Computed values

barium tantalum oxide Ba₂TaO₄ in I4/mmm, no. 139
functional: r2SCAN, from the Fermi surface
average Drude plasma frequency: 3.34 eV

ZrRh6Zn in P4/mmm
functional: r2SCAN, from the Fermi surface
average Drude plasma frequency: 4.87 eV